1. Ba2BiO6Ta (C2/m), self-trapped electron polaron: r2SCAN (remark: The perfect crystal gains by a distortion that a defect or a carrier set off in another calculation, so it is probably unstable at 0 K, and these numbers are for the undistorted form) trapping energy 0.35 eV, level below conduction band 2.20 eV, distortion energy 1.85 eV
2. Au2F19Sb3Xe2 (010) surface (P-1), outermost layer a half-occupied layer of F, subsurface Xe: r2SCAN+rVV10 computed gap at face 0.19 eV
3. BeP2 (beryllium diphosphide) (C2/c), (110) surface, outermost layer 2 P, subsurface BeP, from the bulk band edges: HSE06 ionization potential 6.02 eV
4. ordered Hf0.5Zr0.5O2 (001) surface (P21), outermost layer O, subsurface O and Zr, from the bulk band edges: HSE06 ionization potential 8.56 eV
5. CuSnF6 (P-1), (032) surface, ending in 3 F over CuSn: r2SCAN surface energy 0.71 J/m²
6. Sr5Ta4O15 (P-3c1), (10-10) surface, ending in O over Sr2TaO2, from the bulk band edges: r2SCAN ionization potential 5.99 eV
7. CeB2C2 (P4/mbm), neutral C vacancy, C-rich: r2SCAN defect formation energy 2.92 eV
8. H7Mg3Mn (11-20) surface (P63/mmc), outermost layer a half-occupied layer of H, subsurface Mg3MnH3, from the bulk band edges: HSE06 ionization potential 5.20 eV